At the ωB97X-D3(BJ) level, the reactant complex (RC) of the protolysis Ti(NH2)2Cl2(g) + NH3(g) → Ti(NH2)3Cl(g) + HCl(g) (total electron spin 0) shows an entropy at 298 K and 1 bar relative to the separated reactants of -150.9 J/(mol K) and a total Hirshfeld charge on the first reactant's atoms of -0.23 e.
At the HSE06 ΔSCF on r2SCAN+rVV10 geometries level, a Cl atom (bonded to Si; accepting an H bond from N; one of 2 alike) of intact adsorbed SiH2Cl2 on AlN(10-10) fully covered with Al-NH2 and N-H groups (one NH2 per top Al, one H per top N) (adsorbed at an areal density of 1.08/nm²) (remark: its lab check passed, but had no case like this; partly dissociated, with a bond stretched by over 18%) shows a core-level Cl 2p3/2 binding energy (from the vacuum level of the adsorbate-free surface, calibrated to one measured line) of 201.63 eV.
According to harmonic transition-state theory on r2SCAN+rVV10//rev-vdW-DF2, CH2C(CH)N* → CH2CN* + CH* on the Al/Cu-terminated η2-CuAl(001) surface, indexed with b < c < a (remark: the same calculation in rev-vdW-DF2 missed its lab check on barriers) has a log10 of the backward rate constant in s⁻¹ (300 °C, per site at unit coverages) of -1.9.
According to RPBE//r2SCAN+rVV10, the etch step *WO2Cl + *Cl → WO2Cl2(g) (the W is an adatom, and takes Cl from the terrace) on W(110) with 0.9 Cl per nm² on its terrace (1.13 nm² cell) (remark: not checked against measurements; a higher saddle may lie on the way) has an activation barrier of 1.09 eV.
According to r2SCAN, a Zn atom (with a share of the trapped electrons; neighbours O at 1.90, 2.01 and 2.10 Å; nearest metal Zn at 2.49 Å; 4.36 Å from the defect) at interstitial H (charge -1; as a hydroxyl; nearest metals Zn at 2.2 Å, Zn at 2.4 Å, Zn at 2.5 Å, Zn at 2.5 Å and Zn at 2.6 Å) in amorphous In-Zn oxide (In:Zn = 1:3) (remark: a learned potential made the glass; it may ionize in a larger cell; metals trap two of the electrons, and in HSE06 such forms are almost never as stable as charge +1) has a gain of s electrons in the atom's sphere (relative to the same atom without the defect) of 0.07.
According to harmonic transition-state theory on RPBE//rev-vdW-DF2, MoCl4* → MoCl3* + Cl* on Mo(321) precovered with 5.4 Al/nm² (supercell area of 1.11 nm²) (remark: it may split as it lands; may be too fast, as any rise to the separated fragments isn't counted) has a log10 of the forward rate constant in s⁻¹ (200 °C) of 12.0, a log10 of the forward rate constant in s⁻¹ (300 °C) of 12.2 and a log10 of the forward rate constant in s⁻¹ (400 °C) of 12.4.
According to r2SCAN, Ca on Ga's site next to interstitial Ga in beta-Ga2O3 (C2/m) (in its lowest form at each charge) (remark: not checked against measurements) has a relaxation volume (charge 0) of 32.1 Å³, a slope of the formation energy with tensile biaxial strain in the (001) plane (charge 0) of -522 meV/% and a slope of the formation energy with tensile strain under uniaxial stress along [100] (charge 0) of -155 meV/%.
At the r2SCAN level, an H atom (neighbours In at 1.84 Å (which has 4 O), In at 2.00 Å (5 O); nearest O at 2.50 and 2.50 Å) at interstitial H (charge -1; as H on metal; nearest metals In at 1.8 Å, In at 2.0 Å, In at 3.1 Å, In at 3.2 Å and In at 3.2 Å) in a-In2O3 (remark: such values missed their lab check, which had only other elements; a learned potential made the glass; usually not the lowest form at this charge) shows a quadrupole coupling C_Q of ²H of 0.066 MHz and a field-gradient asymmetry η of 0.04.
According to HSE06 on r2SCAN geometries, an In atom (bonded to 6 O; 3.58 Å from the defect) at interstitial H (charge +1; as a hydroxyl; nearest metals Ga at 2.3 Å, Ga at 2.6 Å, In at 2.8 Å, Zn at 2.9 Å and In at 3.0 Å) in amorphous InGaZnO4 (cooled at 3 K/ps) (remark: such values missed their lab check, which had only other elements; a learned potential made the glass; includes a lasting rearrangement of the glass) has a quadrupole coupling C_Q of ¹¹⁵In of 136 MHz.
According to LAK ΔSCF on r2SCAN geometries, an O atom (of a hydroxyl; neighbours Zn at 1.95 Å (which has 4 O), Zn at 2.02 Å (4 O), Zn at 2.30 Å (5 O); H at 0.974 Å; 0.97 Å from the defect) at interstitial H (charge -1; as a hydroxyl; nearest metals Zn at 2.6 Å, Zn at 2.6 Å, Zn at 2.6 Å, Ga at 2.7 Å and Zn at 2.7 Å) in amorphous indium gallium zinc oxide with an atomic ratio of In:Ga:Zn = 1:3:6 (remark: a learned potential made the glass; metals trap two of the electrons, and in HSE06 such forms are almost never as stable as charge +1; includes a lasting rearrangement of the glass; without the cell's charged background, about 0.2 eV higher per unit of positive charge) has a core-level O 1s binding-energy shift (relative to its element's mean in the defect-free film) of 0.97 eV.
At the HSE06-D3(BJ)//r2SCAN+rVV10 with a CCSD(T) cluster correction level, the reaction O-SiH2I* + H2O2 → O-SiHI(OH)* + H2O (oxidant's insertion; following O-H* + SiH2I2 → O-SiH2I* + HI; the grafted Si is bonded to one O of the surface) on SiO2(101) (α-cristobalite, 4.9 single silanols/nm²) (cell area 1.63 nm²) (remark: not checked against measurements; a lower path may exist; other bonds change too) shows an overall barrier (largest rise from any state to a later one, desorption included) of 1.68 eV.
According to r2SCAN on HSE06 geometries, substitutional aluminum on the yttrium site adjacent to the hydrogen interstitial in cubic yttrium sesquioxide (charge +2, spin 1/2, on the Y site with 6 O at a mean 2.28 Å, about C1 symmetry, nucleus: Y with 6 O at 2.23 to 2.37 Å, 2.25 Å from the atom with the most spin) (remark: the isotropic part lacks core polarization) has an isotropic ⁸⁹Y hyperfine coupling a of 8.61 MHz and an axial ⁸⁹Y hyperfine coupling b (A∥ = a + 2b) of 0.19 MHz.
At the r2SCAN+rVV10 level, the reaction Sn-O + NH3 → Sn-NH2 + H-O of one molecule with one Sn-O bond in amorphous ZnSnO3 (at one 2.04 Å bond picked as typical, with the attacked Sn bonded to 6 O, and the leaving O to 2 Sn and 1 Zn at angles of 127° and 128° to the bond, at the transition state) (remark: a learned potential made the glass; other bonds change too; a higher saddle may lie on the way) shows a Bader charge of the attacked Sn of 2.50 e, a Bader charge of the leaving O of -1.30 e, a Bader charge of the molecule's N of -1.39 e and a Bader charge of the transferred H of 0.60 e.
According to r2SCAN, cubic RuSi (ruthenium monosilicide) (Pm-3m) (uniaxial tension along [100] superimposed on a constant hydrostatic tensile stress of 2 GPa, other stress components relaxed, stress and strain relative to the hydrostatic state) has a transverse strain (perpendicular to the load and to [010], at 1% tensile strain) of -0.2 %, a transverse strain (perpendicular to the load and to [010], at 2.5% tensile strain) of -0.5 %, a transverse strain (perpendicular to the load and to [010], at 5% tensile strain) of -1.0 % and a transverse strain (perpendicular to the load and to [010], at 7.5% tensile strain) of -1.5 %.
At the RPBE on r2SCAN geometries level, amorphous Zr41Si11N48 with one added Sn atom (largest interstitial voids as initial sites, relaxed, arithmetic mean over sites) (remark: not checked against measurements; a learned potential made the glass) shows a solution energy (against bulk Sn) of 1.37 eV.
According to rev-vdW-DF2, the Si-terminated IrSi(011) slab with one Nb atom substituted for Si in its uppermost atomic plane (lattice constants ordered b < a < c) has a height of Nb above the clean surface's top atoms of 0.47 Å, a displacement of Nb from the lattice site of 0.49 Å, a distance from Nb to the nearest Ir of 2.52 Å, a distance from Nb to the nearest Si of 2.83 Å, a Bader charge of Nb of 1.19 e and a largest displacement of a host atom of 0.19 Å.
According to LDA, a bilayer of SnSSe (S-Sn-Se from the bottom) on SnS2 midway between AbC AbC and AbC BcA stacking (sites lettered from the bottom, anions in capitals, strained to a common lattice) (remark: not checked against measurements) has an energy relative to AbC AbC stacking of 34.64 meV per unit cell, an interlayer spacing between the facing atomic planes of 2.944 Å and an electrostatic potential step (vacuum above minus below) of 292.1 mV.
According to rev-vdW-DF2, In_2 cluster supported on a MoSe2 monolayer (lowest-energy structure found, unreacted with the surface) (remark: the same calculation in r2SCAN+rVV10 missed its lab check) has a binding energy per atom against isolated adatoms (positive if bound) of 0.16 eV, an energy to detach one atom as an isolated adatom of 0.31 eV and a binding energy per atom against free atoms (positive if bound) of 1.32 eV.
According to r2SCAN+rVV10, t-Hf0.25Zr0.75O2:Y (P42/nmc) with 6.25% Y on the cation sublattice and 1.56% charge-compensating V_O on the O sublattice (cell and ions relaxed to zero stress, single Zr23Hf7Y2O63 SQS cell) has an effective coordination number of Y of 7.7, a mean bond length of Y of 2.313 Å, an effective coordination number of Zr of 6.8, a mean bond length of Zr of 2.159 Å, an effective coordination number of Hf of 6.6 and a mean bond length of Hf of 2.140 Å.
According to PBEsol, Ti GB diffusion in fcc Ir (along the Σ7 (321)[-111] symmetric tilt GB) (remark: the same calculation in r2SCAN missed its lab check) has an activation energy including any defect formation (along [-111]) of 2.88 eV, an activation energy including any defect formation (along [1-45]) of 3.03 eV, an activation energy in the easiest direction minus the bulk's of -1.91 eV and an activation energy in the easiest direction minus the bulk's, plus the segregation energy of -1.95 eV.
According to r2SCAN on HSE06 geometries, substitutional fluorine on the oxygen site adjacent to substitutional nitrogen on the oxygen site in zircon-type hafnium(IV) silicate (charge -1, spin 1/2, about Cs symmetry, nucleus: Hf with 1 N at 2.08 Å, 6 O at 2.11 to 2.32 Å and 1 F at 2.29 Å, 3.37 Å from the atom with the most spin) (remark: this charge is never the stable one; the isotropic part lacks core polarization) has an isotropic ¹⁷⁷Hf hyperfine coupling a of 30.3 MHz and an axial ¹⁷⁷Hf hyperfine coupling b (A∥ = a + 2b) of 1.46 MHz.
According to r2SCAN-D4/SMD//B3LYP-D4, the oxidation of the Si-Si bond in the silicon cluster model Si(SiH3)F2-SiH3 by H2O2 in aqueous solution (2 additional explicit water molecules, 1 M etchant, stepwise oxidation) (remark: this method missed its lab check; in ωB97M-V/SMD it lies below a neighboring minimum, so is no barrier from that side) has a Gibbs energy of the first transition state relative to the separated reactants (Si-O forms and H transfer, 25 °C) of 26.3 kJ/mol.
At the ωB97M-V/SMD//B3LYP-D4 level, the transition state in the aqueous cleavage of the Ge-Ge bond of GeH(GeH3)(OH)-GeH3 (a cluster model of germanium) by HF2⁻ with NH4⁺ (3 further explicit waters, etchant at 1 mol/L, its parts already together, direct path with no adduct; at this point: Ge-F forms, Ge-Ge breaks and H transfer) shows a Ge-Ge Wiberg bond order (bond to the leaving group) of 0.46, an intrinsic atomic orbital charge on the central Ge of 0.88 e, an intrinsic atomic orbital charge on the leaving Ge of -0.19 e and a Ge-F Wiberg bond order (forming bond) of 0.39.
According to PBEsol, diffusion of the pair of substitutional C and a vacancy on N sites along the Σ5 (210)[001] symmetric tilt grain boundary in rock-salt TiN (remark: not checked against measurements) has a segregation energy from the same defect in bulk TiN (negative if bound) of -0.03 eV.